Computed values

Formula, Symmetry, System, Method, Remark, "Effective Arrhenius activation energy at 300 °C for vacancy-mechanism diffusion along [010] via V_Mo, vacancy formation included [eV]", "Apparent b-axis diffusion activation energy at 300 °C, Al antisite–vacancy complex mechanism, formation plus migration [eV]", "Apparent b-axis diffusion activation energy at 300 °C, Mo antisite–vacancy complex mechanism, formation plus migration [eV]", "Effective diffusion activation energy parallel to b at 300 °C, divacancy mechanism, including formation and migration terms [eV]", "Ea^eff (Mo_i, b axis, 300 °C), formation + migration [eV]"
Al8Mo3, C2/m, "0.2 at.% excess Mo, monoclinic angle β = 101°", PBEsol + dilute-defect thermodynamics, the same calculation in r2SCAN missed its lab check on diffusion in compounds; a lower path may exist, 6.53, 10.07, 2.26, 6.88, 4.87